Simulation summary

formula & space group & case & theory & remark & result \\
\hline
gas-phase oxidative addition Ir(Me-amd)(CO) + H2 → IrH2(Me-amd)(CO) & - & Me-amd: N,N'-dimethylacetamidinate & ωB97X-D3(BJ) & - & first reactant's Hirshfeld charge on iridium 0.06 e; H–H distance of the second reactant's reacting bond 0.76 Å; Mayer bond order of the reacting H–H bond in the second reactant 1.00 \\
O_i point defect near the interface of a-La2O3 on a-SiO2 & - & depth 2.7 Å in a-La2O3 from interface 1, q = 0: 2 La and 1 O neighbours, q = -2: 3 La and 1 Si neighbours & HISS & one site in one model; shallow levels aren't counted; includes a wider rearrangement of the stack; the defect moves or rebonds away from this site & stable charge state at the VBM of amorphous La2O3 0.00 e; stable charge state with the Fermi level at the conduction band minimum of a-La2O3 -2 e \\
Sn on Si's site near the interface of SiO2 on the polar faces of 4H-SiC & - & 1.2 Å into the amorphous SiO2 from interface 2, the C face, (000-1), of 4H-SiC against SiO2, at a site bonded to 1 C + 3 O & r2SCAN & one site in one model; includes a wider rearrangement of the stack; its depth differs with its charge; the same calculation in HSE06 missed its lab check & ε(0/-1) − E_VBM, 4H-SiC 1.73 eV; ε(-1/-2) − E_VBM, 4H-SiC 2.44 eV \\
a-In-Ga-O (cation ratio In:Ga = 2:1) & - & O atom (bonded to 2 In and 1 Ga; 2.45 Å from the defect) at interstitial H (charge -1; as H on metal; nearest metals In at 1.9 Å, In at 2.3 Å, Ga at 3.0 Å, Ga at 3.1 Å and In at 3.2 Å) & HSE06 on r²SCAN geometries & such values missed their lab check; a learned potential made the glass; usually not the lowest form at this charge & C_Q(¹⁷O) 5.79 MHz \\
amorphous Ga-Zn oxide (Ga:Zn = 1:5) & - & O atom (bonded to 4 Zn at 1.93 to 2.08 Å), defect-free, quenched sample 7 & HSE06 on r²SCAN geometries & such values missed their lab check; a learned potential made the glass & C_Q(¹⁷O) 4.10 MHz \\
unsupported 6-cation-layer HfO2 (001) slab cleaved from the monoclinic P21/c phase & - & p(2×1), clean surfaces, 2 substitutional Nd at Hf sites with 1 O vacancy per 53 Å² cell, dopants in the surface cation layer & PBEsol on r²SCAN+rVV10 geometries & not checked against measurements; includes a lasting rearrangement of the host & Nd incorporation energy from hexagonal Nd2O3 with monoclinic HfO2 formed -0.605 eV per Nd; doping-induced shift of the dopant-side vacuum level relative to the far-side vacuum level -1.50 eV \\
TaBr* → Ta* + Br* step on Si-terminated TaSi2(10-12) carrying a preadsorbed silicon density of 15.7 per nm² & - & 1.53 nm² of surface per periodic cell & rev-vdW-DF2 & the layer has a lower arrangement that the search missed; the barrier may be too high, as the path starts above the reactants' lowest state; the surface itself rearranges; the layer rearranges into a lower form than its reference; the layer is metastable & tantalum-bromine distance in the activated complex (bond being broken) 3.68 Å; magnitude of the imaginary frequency at the transition state in the rigid-slab approximation 23 cm-1; net atomic Bader charges summed over the adsorbate in the transition state 0.19 e; zero-point vibrational energy correction to the forward reaction barrier 0.00 eV \\
bare W(110) & - & Al atom (in AlCl2; bonded to 2 Cl, and to 4 W of the surface) of the adsorbed product of the step AlCl3 → AlCl2* + Cl*, coverage 0.88 per nm² & r²SCAN on r²SCAN+rVV10 geometries & the product may have lower forms & net Bader charge of the aluminum atom in the ground state 1.76 e; Bader charge of Al with the core hole (hole charge included) 0.82 e; core-hole-induced increase in the adsorbate's Bader electron count (overestimates CT) 1.75 \\
Te-substituted AlN (P63mc, N-site dopant fraction 2.78%, dopant concentration 1.3×10²¹ cm⁻³) & - & neutral dopants repeated periodically, r2SCAN lattice constants of the undoped host, site symmetry m (Cs), SOC neglected & LAK on r²SCAN geometries & not checked against measurements; the valence band edge is ill-defined & calculated centroid of the minority-spin Te p-derived in-gap level, measured from the valence band maximum 0.61 eV; calculated E − EV at the bottom of the minority-spin Te p gap level 0.36 eV; calculated top of the minority-spin Te p level in the gap above the valence band edge 1.08 eV; occupation of the minority-spin Te p level in the band gap 100 %; Te weight of the minority-spin Te p gap level 40 % \\
interstitial Mg in a-C:H (36 at.% H) & - & average of the lowest-energy sites of the cells & PBEsol on r²SCAN geometries & not checked against measurements; the glass is a bond-switching model; charge or spin leaves the guest in some cells; inside a band & trap level Et − Ev (2+/+) -0.34 eV \\
gas-phase reaction [Zr(vinyl)4]2 → 2 Zr(vinyl)4 & - & - & a collision-limit estimate on r²SCAN-D4//PBE0-D3(BJ) & not checked against measurements; at the collision or kT/h limit & upper limit of log10 k∞ (k∞ in s⁻¹) at 300 °C 13.1 \\
KTaO3 & Pm-3m & cubic perovskite phase, pure shear stress on the (001) plane in the [110] direction & r2SCAN & - & stored elastic energy under 1.4% shear deformation 0.8 meV per atom; stored elastic energy under 3.5% shear deformation 5.2 meV per atom \\
a single Sb adatom on Si(100)-(2×1), with one Cl on each dimer atom & - & - & transition-state theory on rev-vdW-DF2 with r²SCAN+rVV10's prefactor & the same calculation in r2SCAN+rVV10 missed its lab check on barriers; the adatom is metastable, as it's lower once it enters or rearranges the surface; the prefactor is assumed, and may be tenfold off; only a scale, as the barrier is under 3 kT & adatom hop rate per path along the second-easiest diffusion direction at 25 °C 9.3e+10 s⁻¹; adatom hop rate per path along the second-easiest diffusion direction at 100 °C 1.3e+11 s⁻¹; adatom hop rate per path along the second-easiest diffusion direction at 250 °C 2e+11 s⁻¹; adatom hop rate per path along the second-easiest diffusion direction at 400 °C 2.5e+11 s⁻¹ \\
hydroxylated wurtzite ZnO(0001), with 5.6 bridging OH per nm² & - & O atom (bonded to H and O, and to Zn of the surface; donating an H bond to O; one of 2 alike) of intact adsorbed H2O2, coverage 0.92 per nm² & PBEsol ΔSCF on r²SCAN+rVV10 geometries & the slab has an unscreened polarization field; the slab's own field lowers the top's lines by roughly 0.2 eV against the substrate's; at best metastable, as a reacted form is lower; a bond of the surface opens; less sure, as electrons probably drifted into a level that the hole pulls down & EB(O 1s) (adsorbate-free surface E_vac = 0, calibrated to one experimental line) 535.87 eV; ΔBE(O 1s) vs. the substrate peak 2.34 eV \\
a-In-Zn-O (cation ratio In:Zn = 1:2) & - & O atom (bonded to 3 In and 1 Zn; 3.57 Å from the defect) at interstitial H (charge +1; as a hydroxyl; nearest metals Zn at 2.3 Å, Zn at 2.5 Å, In at 2.7 Å, In at 2.7 Å and In at 2.7 Å) & LAK on r²SCAN geometries & such values missed their lab check; a learned potential made the glass; the sign means little, as η is near 1 & C_Q(¹⁷O) -1.71 MHz \\
ZnInGaO4 & R3m & As atom occupying an O lattice site (As(O)), 1 × 10²⁰ cm⁻³ defects of charge -1 on oxygen sites surrounded by 1 Ga and 3 Zn, ordered structural model, phonon scattering by carriers ignored, mean over crystal directions & r²SCAN + T-matrix and Boltzmann transport & this method missed its lab check on dopants that give free carriers; the defect's scattering is probably a little low; the change in the bonds probably reaches beyond the atoms calculated; the real, disordered material conducts heat much less well & lattice thermal conductivity at room temperature with a boundary scattering length of 20 nm 4.59 W/m·K; lattice thermal conductivity at room temperature with a boundary scattering length of 100 nm 7.22 W/m·K; lattice thermal conductivity at room temperature with a boundary scattering length of 1000 nm 11.5 W/m·K \\
Mo((CH3)3CN)2Cl2 adsorbed on Mo(110) precovered with 9.1 NH per nm² & - & 1.75 nm² of surface per periodic cell & rev-vdW-DF2 & the layer rearranges into a higher form than its reference, and a lower one may exist; the layer has a lower arrangement that the search missed & maximum Mo-Cl bond length within the adsorbate 2.68 Å \\
H at an interstitial site of a-InGaSnZnO (In:Ga:Sn:Zn = 2:1:1:2) & - & 145-atom supercell, sample 1 & HISS & a learned potential made the glass; the activation energy is too high, to judge by measurements on In-Ga-Zn oxides & long-range diffusion barrier relative to the most stable site, q = +1 1.63 eV \\
P vacancy near the interface of Al2O3 on InP(001) with In surface termination & - & 8.0 Å into the InP from interface 1, the upper cation-terminated (001) face of InP against Al2O3, at a site bonded to 4 In, Fermi level at the VBM of InP, against black P & HISS & one site in one model; not checked against measurements & formation energy, charge state +1 2.11 eV; formation energy, charge state 0 3.48 eV; formation energy, charge state -1 4.74 eV \\
B-Nb2O5 & C2/c & Ir atom occupying a Nb lattice site (Ir(Nb)) & DD-RSH-CAM & spin-orbit coupling matters here, and is left out; less sure for a partly filled d or f shell & trap level Et − Ev (+/0) 2.04 eV; donor ionization energy (+/0) 2.78 eV \\
Ru(0001) (clean surface) & - & surface Ru atom (bonded to 9 Ru, and to Cl of the adsorbate; level with the adsorbate-free surface's top heavy atom; one of 2 alike) beside intact adsorbed PCl3, adsorbate coverage of 0.99 per nm² & r²SCAN+rVV10 & at best metastable, as a reacted form is lower & Ru-Ru bond length (min) 2.58 Å; maximum bond distance r_max(Ru–Ru) 2.80 Å; distance from surface Ru to the bonded Cl atom of the adsorbate 2.51 Å \\
wurtzite AlN & - & H–Be complex (H(i)–Be(Al)), spin-polarized, total moment 1 μB at charge state -1 and 0 μB at charge state -2 & HISS & one charge is never the lowest (negative U); the pair isn't bound at some charges; such barriers missed their lab check, and real ones can be far lower & classical electron-capture energy barrier from the crossing of the configuration-coordinate curves, initial charge -1 0.29 eV; Marcus electron-capture barrier, q = -1 0.44 eV; non-radiative hole-capture barrier by Marcus theory, starting from charge state -2 0.47 eV \\
unmodified nickel (111) & - & ordered monolayer of the phosphonic acid C11H23O3P (R-PO(OH)2 → RPO3H* + ½ H2, R = undec-10-enyl), packing density 3.21 molecules/nm², 1 per supercell & rev-vdW-DF2 & this kind of calculation missed its lab check; such tilts were far too large & tilt angle of the tails relative to the surface normal 58 ° \\
fluorinated rutile SnO2(110) (4.7 nm⁻² terminal F, 4.7 nm⁻² bridging F) & - & etch step *SnF2 + HCl(g) → *SnF2-Cl + H (on 1 O) (HCl splitting its H-Cl bond), Sn site with starting neighbours O 2.02, O 2.02, O 2.03, O 2.03, F 2.08, F 2.08 Å, cell area 1.29 nm² & transition-state theory on r²SCAN+rVV10 & not checked against measurements; sensitive to the slab's thickness & log10(r/s⁻¹) for barrier crossing per vacant site from the gas at 1 Torr and 25 °C -14.6; log10(r/s⁻¹) for barrier crossing per vacant site from the gas at 1 Torr and 250 °C -7.4; log10(r/s⁻¹) for barrier crossing per vacant site from the gas at 1 Torr and 600 °C -3.5 \\